Computed values

We ran r2SCAN on PdPt9Sn2 [P4/mmm] and found that its product of resistivity and electron mean free path along the least favourable axis is 13.1 ×10⁻¹⁶ Ω m².